With r2SCAN on HSE06 geometries, we obtain for a titanium dopant on a silicon site adjacent to an arsenic dopant on a silicon site in 4H-silicon carbide in P63mc (4H polytype, charge 0, spin 1/2, on the hexagonal site of Si and the quasi-cubic site of Si, about Cs symmetry, nucleus: C with 2 Si at 1.86 Å, 1 As at 1.89 Å and 1 Ti at 2.13 Å, 2.13 Å from the atom with the most spin) a Voronoi spin population of the atom of 0.024 electrons.
Calculations on a barium dopant on a hafnium site adjacent to a barium dopant on a hafnium site in monoclinic hafnia in P21/c (charge -1, spin 1/2, about C1 symmetry, nucleus: Hf with 7 O at 2.01 to 2.28 Å, 2.01 Å from the atom with the most spin) with PBEsol on HSE06 geometries (remark: this charge is never the stable one) yield a Voronoi spin population of the atom of -0.013 electrons.